{"formula": "NiSiGe", "sg": "P4/mmm", "case": "2 + 2 superlattice", "xc": "DFT-PBEsol", "ΔEf [eV per atom]": -0.34}
{"formula": "ordered IrSnSe0.5S0.5", "sg": "Pc", "case": "2/2 superlattice", "xc": "AM05", "remark": "doubtful: it includes the strain energy of another functional's geometry", "ΔEf [eV per atom]": -0.42}